Calculated properties

the Mg-Ag-Al compound MgAgAl3 (P21/m, #11) was studied in DFT (r2SCAN), where its shortest Ag–Al bond length equals 2.62 angstrom, its distance between nearest aluminum atoms equals 2.65 angstrom and its shortest Mg–Ag bond length equals 2.85 angstrom.